First-principles data

We ran r2SCAN meta-GGA on SnRbF5 (space group C2/c) and found that its average Bader volume of Rb is 26.7 Å^3, its average Bader volume of Sn is 9.5 Å^3 and its average Bader volume of F is 17.4 Å^3.